Calculated properties

According to r2SCAN+rVV10, BF3 adsorbed on bare α-Al2O3(0001) (coverage 0.73 per nm², intact) (remark: partly dissociated, with a bond stretched by over 18%) has a shortest F-Al bond length between adsorbate and surface of 1.76 Å, a shortest B-O bond length between adsorbate and surface of 1.49 Å and a largest Δd(B-F) on adsorption of 0.322 Å. At the rev-vdW-DF2//PBE0-D3(BJ) level, the gas-phase reaction Al(acac)(CH3)2 → Al(CH3C(O)CHC(CH2)O)(CH3) + CH4 (acac: acetylacetonate) (remark: the same calculation in ωB97M-V missed its lab check on main-group barriers) shows an enthalpy of activation at 298 K for a single step of 198.2 kJ mol⁻¹. According to r2SCAN+rVV10//rev-vdW-DF2, SiN on Si-terminated C54-TiSi2(111) (remark: the same calculation in rev-vdW-DF2 missed its lab check) has a formation energy w.r.t. NH3(g) + SiH4(g) + H2(g) of -0.08 eV. According to transition-state theory on ωB97M-V//PBE0-D3(BJ), the gas-phase reaction SiH2Me2 + HF → SiH2MeF + CH4 (remark: not checked against measurements; the barrier from the reactants' complex may be much higher) has a log10(k′/s⁻¹), with k′ the pseudo-first-order rate constant at 100 Pa co-reactant and 200 °C of -12.5, a log10(k′/s⁻¹), with k′ the pseudo-first-order rate constant at 100 Pa co-reactant and 300 °C of -9.8 and a log10(k′/s⁻¹), with k′ the pseudo-first-order rate constant at 100 Pa co-reactant and 400 °C of -7.9. At the DD-PBE0 on HSE06 geometries level, boron substituting for silicon adjacent to germanium substituting for silicon in alpha-quartz SiO2 (No. 154) (charge 0, spin 1/2, about C1 symmetry, nucleus: Si with 4 O at 1.61 to 1.62 Å, 3.92 Å from the atom with the most spin) shows a ∫(ρ↑ − ρ↓) dV over the atom's Voronoi cell of 0.000 electrons. According to r²SCAN, the fcc Rh Σ5(001) twist GB with H solute (1.38 solutes per nm² of boundary) (remark: this method missed its lab check) has a lowest segregation energy E_seg,min with respect to the most stable solute site in bulk Rh (negative if bound) of -0.28 eV. At the r2SCAN+rVV10 level, perovskite SrTiO3 with 1 Zn and 2 Ta both substituting for Ti per 4 formula units (minimum-energy configuration among those sampled, fully optimized, P1 symmetry, a ≤ b ≤ c in pseudocubic notation) (remark: not checked against measurements; functionals disagree on whether it's polar; the cell is polar, so this may be a frozen ferroelectric's response; omits the quantum motion that keeps real SrTiO3 non-polar; includes local shifts around the defects) shows a P_ionic from formal oxidation states of 1.1 μC/cm2. According to a mean-field microkinetic model on optB88-vdW//rev-vdW-DF2 (worse than guessing on published processes), thermal Ir ALD on Ir(211) using (MeCp)Ir(COD) followed by O2 and then H2 (doses: 10 Pa for 2 s then 100 Pa for 10 s then 100 Pa for 10 s, with 5 s purges, cod: 1,5-cyclooctadiene) (remark: this model missed its lab check; every site acts as a step edge in the model; the precursor already loosens a ligand as it lands; the model has no sink for the precursor's carbon, so any that stays limits growth) has a bottom of the ALD process temperature window, scan of 50–400 °C of 150 °C. At the PBEsol on HSE06 geometries level, sulfur substituting for oxygen in monoclinic ZnGaInO4 (No. 10) (Ga and Zn ordered in rows, charge +3, spin 1/2, on the O site with 3 In and 1 Zn at a mean 2.12 Å, about C1 symmetry, nucleus: Zn with 3 O at 1.85 to 1.99 Å and 1 S at 2.37 Å, 2.37 Å from the atom with the most spin) (remark: this charge is never the stable one; the isotropic part lacks core polarization) shows an isotropic hyperfine coupling constant of ⁶⁷Zn of 1.53 MHz and a ⁶⁷Zn anisotropic hyperfine constant b (A∥ = a + 2b) of 3.42 MHz. At the optB88-vdW//rev-vdW-DF2 level, the reaction Ru(C6H6)(tmm)* + O* → Ru(CH2C(CH)CH2)(C6H6)* + OH* on Ru(0001) (tmm: trimethylenemethane) (remark: the same calculation in rev-vdW-DF2 missed its lab check) shows an activation energy relative to the separately adsorbed reactants of 1.49 eV. At the r²SCAN level, a Ga atom (bonded to 4 O; 3.88 Å from the defect) at an O vacancy holding one H (charge -1; as H on metal; the missing O was bonded to 1 In and 2 Ga; nearest metals Ga at 1.9 Å, In at 2.0 Å, Ga at 2.4 Å, Ga at 3.4 Å and Ga at 3.6 Å) in a-In-Ga-O (cation ratio In:Ga = 1:5) (remark: such values missed their lab check; a learned potential made the glass; metals trap two of the electrons, and in HSE06 such forms are almost never as stable as charge +1) shows a C_Q (e²qQ/h) of ⁷¹Ga of 25.9 MHz and a η (EFG) of 0.65. At the PBEsol level, Ti_6 on clean GaN(10-10) (most stable configuration found, no reaction with the surface) (remark: the same calculation in r2SCAN+rVV10 missed its lab check; a larger cell may hold a lower, longer shape; rests on an intact structure that is metastable against reacting with the surface) shows an energy gain per atom on clustering of isolated adatoms (positive if clustering is favorable) of 0.16 eV, a detachment energy of one atom to an isolated adatom of 0.53 eV, a formation energy per atom with respect to bulk metal of 0.70 eV, a cohesive energy per atom of the adsorbed cluster, including its bonding to the surface, vs. free atoms (positive = bound) of 5.12 eV and a fragmentation energy, N → 3 + 3 atoms, both fragments adsorbed of 0.02 eV. According to ωB97M-V/C-PCM//B3LYP-D4, the reaction of HF2⁻(aq) with the silicon nitride model cage Si4(NH)6 that breaks the Si–N bond of SiF-NH at one corner (remaining corners terminated with H) (3 additional explicit H₂O, etchant at 1 mol L⁻¹, associative reaction path) (remark: this method missed its lab check; ωB97M-V's Si-N barriers are far below those from measured etch rates) has a ΔG‡(25 °C, largest rise from reactants or any earlier minimum) of 50.2 kJ mol⁻¹ and a log₁₀(k_TST/s⁻¹) per bond (25 °C, [etchant] = 1 M) of 4.0. According to harmonic transition-state theory on rev-vdW-DF2, the reaction Ru(cyclo[C(CHCH3)CHCHCHCH])(EtCp)* → Ru(EtCp)* + cyclo[C(CHCH3)CHCHCHCH]* on Al-terminated RuAl(100) (remark: this method missed its lab check on barriers) has a log10 of the backward rate constant in site⁻¹ s⁻¹ at 300 °C and unit coverages of 1.0. According to PBEsol, rutile-phase TiO2 containing 2 Sb in place of Ti and 2 N in place of O per 8 formula units (space group Cm, lowest-energy configuration sampled, fully relaxed at zero pressure) (remark: not checked against measurements) has a min. optical phonon freq. at Γ (24 atoms/cell, no NAC) of 44 cm^-1 and a maximum optical phonon frequency at Γ (24-atom cell, LO–TO splitting neglected) of 874 cm^-1. According to ωB97M(2)//PBE0-D3(BJ), the gas-phase reaction Y(NEtMe)3 + NH3 → Y(NH2)(NEtMe)2 + HNEtMe (remark: not checked against measurements; the saddle lies below the separated products; the reactants first form a complex; the barrier from the reactants' complex may be much higher) has an enthalpy of activation at 298 K (one step, relative to separated reactants) of -58.9 kJ mol⁻¹. At the transition-state theory on rev-vdW-DF2//r2SCAN+rVV10 level, the reaction PCl3 → PCl2* + Cl* (opening one of the surface's Si-Si bonds) on Si(100)-(2×1), with one Cl on each dimer atom (1.18 nm² cell, gas at 10 Pa) (remark: this method missed its lab check on sticking probabilities; the product can fall back, so it assumes a further step that takes 1 s) shows a log10(net TOF / s⁻¹) at 150 °C, without competing reactions of -26.9, a log10(net TOF / s⁻¹) at 250 °C, without competing reactions of -24.3, a log10(net TOF / s⁻¹) at 350 °C, without competing reactions of -22.5 and a log10(net TOF / s⁻¹) at 450 °C, without competing reactions of -21.2. According to r²SCAN, nitrogen substituting for oxygen in zircon (ZrSiO4) (charge -1, atom: Si with 3 O at 1.64 to 1.65 Å and 1 N at 1.65 Å, 1.7 Å from the defect) has a Si Bader charge q (ground state) of 3.14 e and a shift in the QTAIM atomic charge of Si from its value in the defect-free crystal of -0.05 e. At the transition-state theory on r2SCAN+rVV10 (no better than guessing on published processes) level, the initial uptake of bis(tert-butylimido)bis(dimethylamido)molybdenum after the inhibitor butanal (100 Pa; a layer with a one-molecule gap in each cell wherever it stays) on bare Mo(110) versus amorphous Si3N4 with 4.3 NH2 and 4.3 NH per nm² (precursor at 10 Pa) (remark: this method missed its lab check on sticking probabilities; first steps on ideal surfaces, not a film's selectivity; one patch of a glass that a learned potential made; the slab has a lower form; this approach missed its lab check on selectivity; uptake on Mo(110) may be too low) shows a log10[uptake rate on Mo(110) / uptake rate on Si3N4] at 150 °C of -60.9, a log10[uptake rate on Mo(110) / uptake rate on Si3N4] at 250 °C of -49.7 and a log10[uptake rate on Mo(110) / uptake rate on Si3N4] at 350 °C of -42.0. According to binary-encounter-Bethe (BEB) theory on Hartree-Fock orbitals with an ωB97M-V threshold, gaseous MoCl(NCMe)2 (name: bis(acetonitrile)chloromolybdenum) (remark: not checked against measurements; Hartree-Fock's electronic state may differ from DFT's) has a maximum total electron-impact ionization cross section of 22.0 Å² and an electron energy at the ionization cross section maximum of 72 eV. According to HSE06, the tetragonal (P42/nmc) phase of Hf0.75Zr0.25O2 doped with Ba on 3.12% of cation sites, with 1.56% of the O sites vacant for charge compensation (relaxed lattice parameters and positions (zero stress), one Hf23Zr8BaO63 SQS, no configurational averaging) (remark: not checked against measurements; the tetragonal cell is distorted, and is tetragonal only on average) has a computed E_g (counting any defect levels) of 5.72 eV. At the ωB97M-V/SMD//B3LYP-D4 level, aqueous-phase OH⁻ attack cleaving the Si–O linkage of a SiF3-OAs(OH)2 cluster representing arsenic-doped oxide (3 additional explicit H₂O, etchant at 1 mol L⁻¹, associative reaction path) (remark: this method missed its lab check; the change with temperature is unreliable) shows a ΔG‡(80 °C, largest rise from reactants or any earlier minimum) of 67.9 kJ mol⁻¹ and a log₁₀(k_TST/s⁻¹) per bond (80 °C, [etchant] = 1 M) of 2.8. According to ωB97M-V//PBE0-D3(BJ), the gas-phase reaction Sn(OMe)2 → Sn(OMe) + OMe (remark: not checked against measurements) has a ΔH_diss(298 K) of the bond of 335.8 kJ mol⁻¹, a Δ_rG (298 K, 1 bar) of 288 kJ mol⁻¹, a Δ_rG (500 K, 1 bar) of 255 kJ mol⁻¹ and a Δ_rG (700 K, 1 bar) of 221 kJ mol⁻¹. According to DD-PBE0 on HSE06 geometries, oxygen substituting for carbon in 4H-SiC (4H polytype, charge +1, spin 1/2, on the hexagonal site of C, about Cs symmetry, nucleus: C with 4 Si at 1.85 to 1.88 Å, 1.85 Å from the atom with the most spin) has a ¹³C Fermi contact term a of 1.42 MHz, a b(¹³C) (where A∥ = a + 2b) of 3.36 MHz and a ∫(ρ↑ − ρ↓) dV over the atom's Voronoi cell of 0.037 electrons. According to ωB97M-V/SMD//B3LYP-D4, the first transition state in the aqueous cleavage of the Hf-O bond of Hf(OH)3-OTi(OH)3 (a cluster model of doped or mixed HfO2) by H2O2 (keeping its O-O bond) (3 further explicit waters, etchant at 1 mol/L, a path on which the metal first binds the new group; at this point: Hf-O forms and 2 H transfers) has a Wiberg bond order between the central Hf and the leaving O of 0.68, an IAO atomic charge at the Hf centre of 1.76 e and an intrinsic atomic orbital (IAO) charge of the departing oxygen of -0.76 e. At the LAK on r2SCAN geometries level, an O atom (bonded to 3 In and 1 Ga; 2.84 Å from the defect) at an O vacancy holding two H (charge 0; as two H on metals; the missing O was bonded to 2 In, 1 Ga and 1 Zn; nearest metals Zn at 1.9 Å, In at 2.2 Å, Ga at 2.3 Å, In at 2.6 Å and Zn at 3.1 Å) in amorphous In-Ga-Zn oxide (In:Ga:Zn = 2:1:2) (remark: such values missed their lab check; a learned potential made the glass; includes a lasting rearrangement of the glass) shows a C_Q (e²qQ/h) of ¹⁷O of 1.34 MHz. At the r2SCAN+rVV10 level, one K adatom on free-standing 1L 1H-MoS2 with one substitutional Re (Re_Mo) (remark: not checked against measurements) shows a cross-layer diffusion barrier starting at the landing site of 10.38 eV. According to r2SCAN ΔSCF, a native germanium interstitial in zincblende SiGe (an ordered alloy, charge +2, atom: Ge with 4 Si at 2.52 to 2.53 Å and 6 Ge at 2.86 Å, part of the defect) (remark: such values missed their lab check; one k-point can split like atoms by about 0.3 eV) has a Ge 2p core-level shift relative to the perfect crystal of 1.50 eV, a Ge 2p initial-state CLS vs. defect-free bulk of 1.56 eV and a core-hole screening component of the germanium 2p XPS chemical shift vs. the defect-free crystal of -0.06 eV. At the detailed balance with unit sticking on r2SCAN+rVV10//rev-vdW-DF2 level, the Al(CH3)Cl2/Ni(111) adsorption system (remark: the same calculation in rev-vdW-DF2 missed its lab check on binding energies; a bond is so stretched that an adsorbate may be little more than its pieces; some starts fell apart, so it may be short-lived) shows a lg(k_des/s⁻¹) at T = 200 °C of -5.7, a lg(k_des/s⁻¹) at T = 300 °C of -1.9 and a lg(k_des/s⁻¹) at T = 400 °C of 0.8. At the r²SCAN level, an O atom (bonded to 2 Ga and 1 Zn; to 2 Ga and 2 Zn without the defect; 3.20 Å from the defect) at an O vacancy holding one H (charge -1; as H on metal; the missing O was bonded to 1 Ga and 3 Zn; nearest metals Ga at 1.6 Å, Zn at 1.6 Å, Ga at 2.0 Å, Ga at 3.2 Å and Ga at 3.3 Å) in amorphous oxide with a metal composition of In:Ga:Zn = 1:3:2 (remark: such values missed their lab check; a learned potential made the glass; it may ionize in a larger cell; metals trap two of the electrons, and in HSE06 such forms are almost never as stable as charge +1) shows a C_Q (e²qQ/h) of ¹⁷O of -3.71 MHz and a η (EFG) of 0.68. According to r²SCAN, Bi on Ga's site in GaAl7N8 (Cm) (an ordered alloy) has a minimum Bi–N interatomic distance in charge state -1 of 2.25 Å and a Bi off-site displacement, q = -1 of 0.27 Å. According to HSE06 on r2SCAN geometries, an In atom (neighbours O at 2.05, 2.15, 2.15, 2.18 and 2.25 Å; nearest metal Zn at 3.00 Å; 5.08 Å from the defect) at an O vacancy (charge +1; the missing O was bonded to 1 In, 1 Ga and 2 Zn; nearest metals Ga at 1.9 Å, Zn at 2.2 Å, Zn at 2.2 Å, In at 2.9 Å and Ga at 3.2 Å) in amorphous In-Ga-Zn oxide (In:Ga:Zn = 4:2:3) (remark: a learned potential made the glass; this form is never the stable one in HSE06) has an atomic s spin population ρ_s in the PAW sphere of 0.002 electrons, an α minus β p-electron population in the atom's PAW sphere of 0.001 electrons and a d spin density integrated over the atom's PAW sphere of 0.000 electrons.